Simulation summary

r²SCAN run on amorphous Ga-Zn-O (Ga:Zn = 2:1) (remark: a learned potential made the glass) finished: proportion of Zn atoms with CN = 3 = 4 %, proportion of Zn atoms with CN = 4 = 81 %, proportion of Zn atoms with CN = 5 = 12 %, proportion of Zn atoms with CN = 6 = 2 %